| Compound | Symmetry | System | Method | Result |
|---|---|---|---|---|
| Ga2Rh4CrAl | P4/mmm, tetragonal | - | PBEsol+DMFT | largest paramagnetic-state d-shell local moment at long times 3.504 Bohr magnetons; max. instantaneous d moment 3.726 Bohr magnetons |
| CoSc2Mg2 | I4/mmm, tetragonal | at p = 2 GPa | PBEsol+DMFT | largest paramagnetic-state d-shell local moment at long times 0.386 Bohr magnetons; max. instantaneous d moment 1.448 Bohr magnetons; quasiparticle mass enhancement 1.361 |
| In5Ni2Zr | I4/mmm, tetragonal | (001) biaxial strain, ε = +0.5% | PBEsol+DMFT | largest paramagnetic-state d-shell local moment at long times 0.040 Bohr magnetons; max. instantaneous d moment 0.932 Bohr magnetons; quasiparticle mass enhancement 1.124 |
| TiTe | I41md, tetragonal | constrained to the HfTe lattice | PBEsol+DMFT | largest paramagnetic-state d-shell local moment at long times 0.248 Bohr magnetons; max. instantaneous d moment 1.745 Bohr magnetons; quasiparticle mass enhancement 1.333 |
| HfTiTe4 | P2/m | - | PBEsol+DMFT | largest paramagnetic-state d-shell local moment at long times 0.140 Bohr magnetons; max. instantaneous d moment 1.530 Bohr magnetons; quasiparticle mass enhancement 1.118 |
| MoLa2MgO6 | R-3, rhombohedral | - | PBEsol+DMFT | largest paramagnetic-state d-shell local moment at long times 1.722 Bohr magnetons; max. instantaneous d moment 2.101 Bohr magnetons |
| TiCu2Te3 | P21/m, monoclinic | - | PBEsol+DMFT | largest paramagnetic-state d-shell local moment at long times 0.147 Bohr magnetons; max. instantaneous d moment 1.599 Bohr magnetons; quasiparticle mass enhancement 1.150 |
| Ga2CuS4 | P-3m1, trigonal | constrained to the CrGa2S4 lattice | PBEsol+DMFT | largest paramagnetic-state d-shell local moment at long times 0.082 Bohr magnetons; max. instantaneous d moment 0.527 Bohr magnetons; quasiparticle mass enhancement 1.062 |